oxygen vacancy in amorphous InGaZnO4, averaged over samples, Fermi level at EC, chemical potential from ½O2 by DD-PBE0 (remark: a learned potential made the glass; not checked against measurements) → E_f at the most stable site (q = +2) 2.94 eV, E_f at the most stable site (q = 0) 2.55 eV